First-principles data

Crystal & Symmetry & System & Functional & Remark & Result \\
\hline
LiZnPO$_4$·H$_2$O & Pna2$_1$ & negative charge carriers (e⁻) & r2SCAN + SOC & - & Seebeck coefficient at 900 K and a carrier concentration of 1e+18 cm⁻³ -557 uV/K; Seebeck coefficient at 900 K and a carrier concentration of 1e+19 cm⁻³ -360 uV/K; Seebeck coefficient at 900 K and a carrier concentration of 1e+20 cm⁻³ -175 uV/K \\
Mo$_2$PbTl$_2$O$_8$ & R$\bar{3}$m & negative charge carriers (e⁻) & r2SCAN + SOC & - & Seebeck coefficient at 900 K and a carrier concentration of 1e+18 cm⁻³ -708 uV/K; Seebeck coefficient at 900 K and a carrier concentration of 1e+19 cm⁻³ -509 uV/K; Seebeck coefficient at 900 K and a carrier concentration of 1e+20 cm⁻³ -311 uV/K; Seebeck coefficient at 900 K and a carrier concentration of 1e+21 cm⁻³ -116 uV/K \\
SnSrS$_2$ & P2$_1$/c & p-type conduction & r2SCAN + SOC & - & Seebeck coefficient at 900 K and a carrier concentration of 1e+18 cm⁻³ 585 uV/K; Seebeck coefficient at 900 K and a carrier concentration of 1e+19 cm⁻³ 389 uV/K; Seebeck coefficient at 900 K and a carrier concentration of 1e+20 cm⁻³ 210 uV/K; Seebeck coefficient at 900 K and a carrier concentration of 1e+21 cm⁻³ 93 uV/K \\
mixed-valence perovskite CsAuBr3 & - & valence-band holes & HSE06 + SOC & - & Seebeck coefficient at 900 K and a carrier concentration of 1e+18 cm⁻³ 178 uV/K; Seebeck coefficient at 900 K and a carrier concentration of 1e+19 cm⁻³ 396 uV/K; Seebeck coefficient at 900 K and a carrier concentration of 1e+20 cm⁻³ 228 uV/K; Seebeck coefficient at 900 K and a carrier concentration of 1e+21 cm⁻³ 78 uV/K \\
La3BiO7 & Cmcm & electrons & r2SCAN + SOC & - & Seebeck coefficient at 900 K and a carrier concentration of 1e+18 cm⁻³ -622 uV/K; Seebeck coefficient at 900 K and a carrier concentration of 1e+19 cm⁻³ -424 uV/K; Seebeck coefficient at 900 K and a carrier concentration of 1e+20 cm⁻³ -233 uV/K; Seebeck coefficient at 900 K and a carrier concentration of 1e+21 cm⁻³ -80 uV/K \\
HfIn$_3$F$_7$ & Cm & negative charge carriers (e⁻) & r2SCAN + SOC & - & Seebeck coefficient at 900 K and a carrier concentration of 1e+18 cm⁻³ -657 uV/K; Seebeck coefficient at 900 K and a carrier concentration of 1e+19 cm⁻³ -459 uV/K; Seebeck coefficient at 900 K and a carrier concentration of 1e+20 cm⁻³ -264 uV/K; Seebeck coefficient at 900 K and a carrier concentration of 1e+21 cm⁻³ -101 uV/K \\
PdZn$_2$O$_4$ & Imma & p-type conduction & r2SCAN + SOC & The undoped crystal's own electrons and holes change the coefficient by 10 μV/K or more up to 10¹⁸ per cm³ at 300 K, up to 10²⁰ at 600 K and up to 10²⁰ at 900 K, and the second set's often at heavier doping and lower temperature too. Those values, of which some even have their sign reversed, hang on the gap, and on giving electrons and holes the same relaxation time. r2SCAN usually makes a gap too narrow. HSE06 gives these bands a gap of 1.53 eV & Seebeck coefficient at 900 K and a carrier concentration of 1e+18 cm⁻³ -128 uV/K; Seebeck coefficient at 900 K and a carrier concentration of 1e+19 cm⁻³ -104 uV/K; Seebeck coefficient at 900 K and a carrier concentration of 1e+20 cm⁻³ 115 uV/K; Seebeck coefficient at 900 K and a carrier concentration of 1e+21 cm⁻³ 155 uV/K \\
CuMg2AlSe4 & I-42m & electrons & HSE06 + SOC & - & Seebeck coefficient at 900 K and a carrier concentration of 1e+18 cm⁻³ -424 uV/K; Seebeck coefficient at 900 K and a carrier concentration of 1e+19 cm⁻³ -233 uV/K; Seebeck coefficient at 900 K and a carrier concentration of 1e+20 cm⁻³ -88 uV/K \\